compound & system & theory & remark & result \\
\hline
anatase (titanium(IV) oxide) & vanadium dopant on a Ti site, charge -1, spin 1, about C2v symmetry, nucleus: Ti with 6 O at 1.88 to 1.99 Å, 3.75 Å from the atom with the most spin, mean of 2 alike & PBEsol on HSE06 geometries & not checked against measurements & quadrupole coupling eQVzz/h of ⁴⁷Ti -7.91 MHz \\
amorphous mixed oxide of indium, gallium and zinc in the atomic proportions 3:1:1 & In atom (neighbours O at 2.11, 2.13, 2.14, 2.20, 2.22 and 2.41 Å; nearest metal Ga at 2.96 Å), melt-quench model no. 6, without defects & r²SCAN & not checked against measurements; a learned potential made the glass & initial-state In 1s binding-energy shift (relative to its element's mean in the defect-free film) -0.03 eV \\
hydroxylated m-HfO$_2$(-111) surface with terminal OH, bridging OH and H$_2$O coverages of 2.3, 2.3 and 2.3 nm⁻² & N atom (bonded to 2 C and Hf, and to Hf of the surface) of intact adsorbed Hf(NMe2)4, adsorbate coverage of 0.76 per nm² & r2SCAN+rVV10 & at best metastable, as a reacted form is lower; a bond of the surface opens & bond length N-C 1.48 Å; bond length N-Hf 2.23 Å; bond length N-Hf (to the surface) 2.40 Å; height above the adsorbate-free surface's top heavy atom 0.5 Å \\
H at an O vacancy site in amorphous In Sn oxide with In and Sn in the atomic ratio 1:1 & averaged over sites & HISS + transition-state theory with r2SCAN prefactors & a learned potential made the glass; not checked against measurements & log10 of the lowest-barrier hop's rate per second (charge +1, from H on metal to a hydroxyl, at 100 °C) 0.2; log10 of the lowest-barrier hop's rate per second (charge +1, from H on metal to a hydroxyl, at 250 °C) 3.9; log10 of the lowest-barrier hop's rate per second (charge +1, from H on metal to a hydroxyl, at 400 °C) 6.0 \\